1. PtTe5 (Cmmm): PET-MAD-S 1.6 (machine-learned potential) (remark: without LO-TO splitting) top zone-centre optical mode 168 cm⁻¹